DFT results

compound  space group  method  calculated band gap [eV]
NaMg₄As₃  R3̄m  HSE06  1.63
MgGa2S4  I-4  HSE06  3.91
CuPuBr₅  C2/c  HSE06  0.62
CdNi₂TeO₆  R3  HSE06  2.89